Computed values

At the DFT-r2SCAN level, a (010)-oriented ordered Sc$_{0.8}$Al$_{0.2}$N surface (space group No. 71) (6.6 Å thick) shows a mean nearest-neighbour (NN) spacing of 2.155 angstrom, a film thickness (nucleus to nucleus) of 4.444 angstrom and a minimum atomic pair distance r$_{min}$ of 2.026 angstrom. According to DFT-PBE, a (010)-oriented ordered Zr$_{0.5}$Ti$_{0.5}$WC$_2$ surface (space group No. 12) (4.7 Å thick) has a mean nearest-neighbour (NN) spacing of 2.109 angstrom, a film thickness (nucleus to nucleus) of 3.170 angstrom and a minimum atomic pair distance r$_{min}$ of 2.056 angstrom. According to DFT-PBE, a (10$\bar{1}$0)-oriented ordered PbS$_{0.75}$Se$_{0.25}$ surface (space group No. 166) (6.2 Å thick) has a mean nearest-neighbour (NN) spacing of 2.736 angstrom, a film thickness (nucleus to nucleus) of 7.325 angstrom and a minimum atomic pair distance r$_{min}$ of 2.559 angstrom. According to PBE+D3(BJ), a freestanding sheet of ordered GaTe$_{0.5}$Se$_{0.5}$ (space group No. 156) (2-layer stack) has a mean nearest-neighbour (NN) spacing of 2.518 angstrom, a distance between the outermost atomic planes of 13.01 angstrom and an average spacing between adjacent layers of 8.096 angstrom. According to DFT-PBE, the (10-10) surface of Al2NP (space group R-3m) (5.5 Å film) has a mean nearest-neighbour (NN) spacing of 1.963 angstrom, a film thickness (nucleus to nucleus) of 5.927 angstrom and a minimum atomic pair distance r$_{min}$ of 1.791 angstrom. At the DFT-PBE level, a (110)-oriented MnFePtCo surface (space group No. 99) (8.2 Å thick) shows a mean nearest-neighbour (NN) spacing of 2.483 angstrom, a film thickness (nucleus to nucleus) of 6.469 angstrom and a minimum atomic pair distance r$_{min}$ of 2.303 angstrom. According to DFT-r2SCAN, titanium orthosilicate (space group No. 216) has a mean nearest-neighbour (NN) spacing of 1.648 angstrom and a mean separation ⟨d⟩ between titanium and its 4 closest neighbors of 1.798 angstrom. At the DFT-PBEsol level, a (11$\bar{2}$0)-oriented CsRbTiF$_6$ surface (space group No. 156) (12.1 Å thick) shows a mean nearest-neighbour (NN) spacing of 2.088 angstrom, a film thickness (nucleus to nucleus) of 11.48 angstrom and a minimum atomic pair distance r$_{min}$ of 1.818 angstrom. At the DFT-PBE level, a (110)-oriented chalcopyrite copper indium sulfide surface (9.9 Å thick) shows a mean nearest-neighbour (NN) spacing of 2.331 angstrom, a film thickness (nucleus to nucleus) of 8.328 angstrom and a minimum atomic pair distance r$_{min}$ of 2.222 angstrom. According to DFT-PBE, the (10-10) surface of PtTe2 (space group P-3m1) (7.0 Å film) has a mean nearest-neighbour (NN) spacing of 2.665 angstrom, a film thickness (nucleus to nucleus) of 5.412 angstrom and a minimum atomic pair distance r$_{min}$ of 2.664 angstrom. According to DFT-PBEsol, a (110)-oriented B2 HfCo surface (11.0 Å thick) (remark: not the ground state) has a mean nearest-neighbour (NN) spacing of 2.613 angstrom, a film thickness (nucleus to nucleus) of 8.843 angstrom and a minimum atomic pair distance r$_{min}$ of 2.502 angstrom. At the DFT-PBEsol level, a slab model of the (0001) surface of Zr$_3$CN (about 10 Å thick, with boron in place of the outermost carbon) shows a mean nearest-neighbour (NN) spacing of 2.226 angstrom, a distance between the outermost atomic planes of 9.674 angstrom and a distance from a substituted site to the nearest host atom in the film of 2.246 angstrom. According to DFT-PBE, a (010)-oriented Hg$_2$ZnTe$_3$ surface (space group No. 44) (6.9 Å thick) has a mean nearest-neighbour (NN) spacing of 2.733 angstrom, a film thickness (nucleus to nucleus) of 4.740 angstrom and a minimum atomic pair distance r$_{min}$ of 2.677 angstrom. At the DFT (LDA) level, a (11$\bar{2}$0)-oriented ordered Ga$_{0.8}$Al$_{0.2}$P surface (space group No. 160) (7.6 Å thick) shows a mean nearest-neighbour (NN) spacing of 2.314 angstrom, a film thickness (nucleus to nucleus) of 6.210 angstrom and a minimum atomic pair distance r$_{min}$ of 2.300 angstrom. According to DFT-PBEsol, a (11$\bar{2}$0)-oriented FePtNi surface (space group No. 156) (4.0 Å thick) has a mean nearest-neighbour (NN) spacing of 2.410 angstrom, a film thickness (nucleus to nucleus) of 2.652 angstrom and a minimum atomic pair distance r$_{min}$ of 2.267 angstrom. At the DFT (LDA) level, the (100) surface of B3N2P (space group Imm2) (6.9 Å film) shows a mean nearest-neighbour (NN) spacing of 1.587 angstrom, a film thickness (nucleus to nucleus) of 6.315 angstrom and a minimum atomic pair distance r$_{min}$ of 1.457 angstrom. According to DFT-r2SCAN, a (010)-oriented TaW surface (space group No. 10) (15.9 Å thick) has a mean nearest-neighbour (NN) spacing of 2.726 angstrom, a film thickness (nucleus to nucleus) of 13.71 angstrom and a minimum atomic pair distance r$_{min}$ of 2.673 angstrom. According to DFT-PBE, a (11$\bar{2}$0)-oriented ordered HgSe$_{0.5}$Te$_{0.5}$ surface (space group No. 156) (9.1 Å thick) has a mean nearest-neighbour (NN) spacing of 2.699 angstrom, a film thickness (nucleus to nucleus) of 7.589 angstrom and a minimum atomic pair distance r$_{min}$ of 2.638 angstrom. At the DFT-r2SCAN level, a (010)-oriented Ti$_2$NbCN$_2$ surface (space group No. 44) (4.3 Å thick) shows a mean nearest-neighbour (NN) spacing of 2.075 angstrom, a film thickness (nucleus to nucleus) of 2.374 angstrom and a minimum atomic pair distance r$_{min}$ of 2.049 angstrom. At the DFT-PBEsol level, a (001)-oriented orthorhombic indium monosulfide surface (5.9 Å thick) shows a mean nearest-neighbour (NN) spacing of 2.429 angstrom, a film thickness (nucleus to nucleus) of 4.126 angstrom and a minimum atomic pair distance r$_{min}$ of 2.355 angstrom. According to DFT-PBE, a (100)-oriented tetragonal rutile tin dioxide surface (12.0 Å thick) has a mean nearest-neighbour (NN) spacing of 2.058 angstrom, a film thickness (nucleus to nucleus) of 11.80 angstrom and a minimum atomic pair distance r$_{min}$ of 2.021 angstrom. At the DFT-PBEsol level, a (11$\bar{2}$0)-oriented copper chromium disulfide surface (space group No. 160) (3.5 Å thick) shows a mean nearest-neighbour (NN) spacing of 2.215 angstrom, a film thickness (nucleus to nucleus) of 2.136 angstrom and a minimum atomic pair distance r$_{min}$ of 2.201 angstrom. According to DFT-PBEsol, a (110) slab of metacinnabar (mercury sulfide) (6.2 Å thick) has a mean nearest-neighbour (NN) spacing of 2.487 angstrom, a film thickness (nucleus to nucleus) of 4.451 angstrom and a minimum atomic pair distance r$_{min}$ of 2.459 angstrom. At the DFT-r2SCAN level, a (010)-oriented YSc$_2$InAlN$_5$ surface (space group No. 44) (4.6 Å thick) shows a mean nearest-neighbour (NN) spacing of 2.163 angstrom, a film thickness (nucleus to nucleus) of 2.768 angstrom and a minimum atomic pair distance r$_{min}$ of 1.970 angstrom.